Relaxed structures from a DFT study of the gas-phase protolysis Al(CH3CH(CH3)O)(CH3)2 + CH3SH → Al(CH3CH(CH3)O)(CH3S)(CH3) + CH4

They can include metastable forms and fragments. Learned potentials proposed many of the starting structures.

A free molecule (1 Al, 5 C, 13 H, 1 O and 1 S atoms, singlet), relaxed in ωB97X-D3(BJ):
21
pbc="F F F"
Al 0.168 0.927 -0.133
C 0.44 2.812 -0.493
H 1.512 3.057 -0.57
H 0.029 3.436 0.319
H -0.049 3.116 -1.432
C -2.035 -1.702 0.056
H -1.402 -1.633 0.958
H -2.432 -2.727 -0.006
H -2.883 -1.009 0.173
C -1.23 -1.35 -1.192
H -1.892 -1.447 -2.073
C -0.032 -2.275 -1.385
H 0.533 -1.988 -2.285
H -0.355 -3.322 -1.499
H 0.646 -2.219 -0.516
O -0.812 0.004 -1.15
C 2.024 1.378 2.288
H 2.831 1.705 1.619
H 1.361 2.227 2.499
H 2.469 1.042 3.234
S 1.108 -0.029 1.585

The reactants' complex (1 Al, 6 C, 17 H, 1 O and 1 S atoms, singlet), relaxed in ωB97X-D3(BJ):
26
pbc="F F F"
Al 0.586 1.118 0.01
C 0.429 1.985 1.762
H -0.282 2.83 1.731
H 0.073 1.296 2.547
H 1.394 2.4 2.104
C 1.556 1.97 -1.467
H 1.601 1.344 -2.375
H 1.054 2.908 -1.762
H 2.591 2.242 -1.194
C -2.961 -0.698 -0.627
H -3.228 0.184 -1.229
H -2.68 -1.509 -1.318
H -3.847 -1.015 -0.054
C -1.789 -0.372 0.294
H -2.107 0.438 0.983
C -1.389 -1.576 1.147
H -0.562 -1.316 1.828
H -2.232 -1.934 1.76
H -1.058 -2.406 0.499
O -0.698 0.067 -0.487
C 2.046 -1.629 -1.035
H 1.001 -1.955 -1.111
H 2.257 -0.939 -1.86
H 2.723 -2.492 -1.056
S 2.167 -0.771 0.548
H 3.354 -0.171 0.362
